First-principles data

Within rev-vdW-DF2, the dissociation of SiIN(C(CH3)(NCH3))(CH3)* into Me-amd* and SiI* on Co/Si-terminated CoSi2(110) (Me-amd: N,N'-dimethylacetamidinate) (remark: this method missed its lab check) is found to have an activation energy from the adsorbed reactant of 0.29 eV. the reaction NiCp(NO)* → Ni(NO)* + (Cp)* on Si-terminated NiSi2(111) precovered with 7.8 Cl per nm² (1.15 nm² cell) was studied in optB88-vdW//rev-vdW-DF2 (remark: the same calculation in rev-vdW-DF2 missed its lab check on clean surfaces' barriers; an adsorbed state may be short-lived; the surface itself rearranges; the layer rearranges into a higher form than its reference, and a lower one may exist; only an estimate, as no saddle converged), where its activation energy from the adsorbed reactant equals 0.87 eV. Ru(cymene)(chd)* ⟶ Ru(cyclo[C(CH(CH2)(CH3))CHCHC(CH3)CHCH])(chd)* + H* over ruthenium(10-15) with a preadsorbed NH density of 5.9 nm⁻² (1.69 nm² cell, chd: 1,3-cyclohexadiene, cymene: p-cymene) was studied in r2SCAN+rVV10//rev-vdW-DF2 (remark: the same calculation in rev-vdW-DF2 missed its lab check on clean surfaces' barriers; the layer rearranges into a higher form than its reference, and a lower one may exist; an adsorbate's ring lies on the surface, and has nearly left its metal; an adsorbed state may be short-lived; the search may have missed a lower arrangement of the layer; a lower path, on which other bonds change too, may exist), where its activation energy from the adsorbed reactant equals 0.96 eV. CH3CH2OH(ad) → CH3CHOH(ad) + H(ad) on EtCp/Mo(110) (EtCp precoverage 2.3 × 10¹⁴ cm⁻²) (1.75 nm² cell) was studied in RPBE//rev-vdW-DF2 (remark: the reactant is unbound in this method, so this means little), where its activation energy from the adsorbed reactant equals 1.57 eV.